[HSEsol+SOC] ZrGe (zirconium monogermanide) (#63), (010) facet, film thickness 20.1 Å: workfunction = 3.4 eV
[PBEsol] MgYPd, (001) film, about 13 Å thick (on the ordered crystal's own axes), with Lu for the outermost Y: workfunction = 3.3 eV
[rev-vdW-DF2] HfZrTi2Se8, As substituting for Se (next to 2 Ti and 1 Zr) in a sheet, 1 in 32: workfunction = 5.7 eV
[PBEsol] Ti4GaC2Se(11-20) surface (#187), film thickness 7.8 Å: workfunction = 3.5 eV